CoMnVSc [P4mm] / DFT (r2SCAN) / ⟨v_F⟩ 2.558 10⁵ m/s
In2NP [P-6m2] / DFT (LDA) / ⟨v_F⟩ 2.340 10⁵ m/s
Ag [Im-3m] / DFT (PBEsol) / ⟨v_F⟩ 13.77 10⁵ m/s
hcp Sn [P63/mmc] / DFT (r2SCAN) (remark: doubtful) / ⟨v_F⟩ 13.07 10⁵ m/s
Pd3Gd [Pm-3m], biaxially strained by +1.6% in the (110) plane / DFT (r2SCAN) / ⟨v_F⟩ 5.830 10⁵ m/s / largest atomic spin magnetic moment 6.820 μ_B
EuO [Fm-3m], +1% uniaxial strain along [111] / DFT (LDA) / ⟨v_F⟩ 1.377 10⁵ m/s / largest atomic spin magnetic moment 6.668 μ_B [measured: unstrained EuO (rock salt, Fm-3m): ordered moment 6.9 μB (for Eu)]
AgMo [Cmmm], +2% strain along [001], no Poisson relaxation / DFT (PBE) (remark: doubtful) / ⟨v_F⟩ 4.925 10⁵ m/s
L12 Ag3Au [Pm-3m] / PW91 (remark: doubtful) / ⟨v_F⟩ 11.09 10⁵ m/s
WTaN2 [P4/mmm], lattice parameters set to TaNbN2 values / DFT (PBEsol) (remark: doubtful) / ⟨v_F⟩ 6.518 10⁵ m/s
Cu2Ni [I4/mmm] / DFT (LDA) / ⟨v_F⟩ 4.858 10⁵ m/s
hcp Ge [P63/mmc] / DFT (PBEsol) (remark: doubtful) / ⟨v_F⟩ 14.65 10⁵ m/s / energy difference ΔE with respect to the Pm-3m phase 65.80 meV/atom
Ag3Ni [P4/mmm], [110] axis strained uniaxially by -1.5% / LAK / ⟨v_F⟩ 6.065 10⁵ m/s
SiGe [P63/mmc] / DFT (PBE) / ⟨v_F⟩ 11.71 10⁵ m/s / energy difference ΔE with respect to the I-4m2 phase 31.78 meV/atom
Cu3Au-type Au3Li / DFT (PBE) / ⟨v_F⟩ 8.440 10⁵ m/s / direction-averaged ω_p 6.392 eV / directionally averaged resistivity–mean free path product 12.21 10⁻¹⁶ Ω m²
Cu3Au-type Ni3Sn / DFT (PBE) / ⟨v_F⟩ 1.653 10⁵ m/s / VRH shear modulus G 77.69 GPa / aggregate Young's modulus Y (VRH) 201.4 GPa / C11 240.7 GPa / C12 126.3 GPa / C44 95.38 GPa
WHfCSi [R3m] / DFT (PBE) / ⟨v_F⟩ 3.764 10⁵ m/s
Ni2SeS [P-6m2] / DFT (LDA) / ⟨v_F⟩ 3.923 10⁵ m/s
CuCdO2 [P4/mmm] / DFT (LDA) / ⟨v_F⟩ 5.989 10⁵ m/s
Co3Cr [R-3m] / DFT (PBE) / ⟨v_F⟩ 2.570 10⁵ m/s / spin polarization around the Fermi energy -27.71 % / largest atomic spin magnetic moment 1.620 μ_B
ZrHfN2 [P-6m2], [1-100] axis strained uniaxially by -1.5% / DFT (PBEsol) (remark: doubtful) / ⟨v_F⟩ 4.853 10⁵ m/s
SnGe [C2/m], +4.5% biaxial strain in the (010) plane, other dimensions held / DFT (PBEsol) (remark: doubtful) / ⟨v_F⟩ 8.406 10⁵ m/s
manganese monotelluride [P63/mmc] / DFT (LDA) / ⟨v_F⟩ 2.820 10⁵ m/s / largest atomic spin magnetic moment 3.574 μ_B [measured: ordered moment 5 μB (NiAs type, for Mn)]
barium monosilicide [Cmcm] / DFT (LDA) (remark: doubtful) / ⟨v_F⟩ 3.104 10⁵ m/s
TiCo [Pm-3m], at 4 GPa / RPBE / ⟨v_F⟩ 3.563 10⁵ m/s
ZnPbS2 [P4mm] / rev-vdW-DF2 / ⟨v_F⟩ 4.831 10⁵ m/s
NiSc [Pm-3m], -1.5% biaxial strain in the (001) plane / WC / ⟨v_F⟩ 6.074 10⁵ m/s
vanadium diphosphide [P6/mmm] / vdW-DF-cx (remark: doubtful) / ⟨v_F⟩ 4.597 10⁵ m/s
mercury(II) telluride [P63/mmc] / PBE+D3(BJ) / ⟨v_F⟩ 2.529 10⁵ m/s
Mn2SSe [P-6m2], at 15 GPa / DFT (PBE) / ⟨v_F⟩ 2.588 10⁵ m/s / largest atomic spin magnetic moment 2.241 μ_B
InAg3 [Cmmm] / DFT (PBEsol) (remark: doubtful) / ⟨v_F⟩ 11.67 10⁵ m/s
CuCaOS [Pmmm], under an applied pressure of 1.5 GPa / DFT (PBE) / ⟨v_F⟩ 5.957 10⁵ m/s
calcium digermanide [Cmmm] / DFT (PBE) (remark: doubtful) / ⟨v_F⟩ 7.439 10⁵ m/s